InGaZnO4 (amorphous), O atom (bonded to 3 In and 1 Zn; 2.62 Å from the defect) at an O vacancy (charge 0; the missing O was bonded to 3 In and 1 Zn; nearest metals In at 1.5 Å, In at 2.0 Å, In at 2.4 Å, Zn at 2.5 Å and Zn at 3.1 Å) | HSE06 on r2SCAN geometries (remark: such values missed their lab check; a learned potential made the glass) | ¹⁷O NMR quadrupolar coupling parameter C_Q 3.39 MHz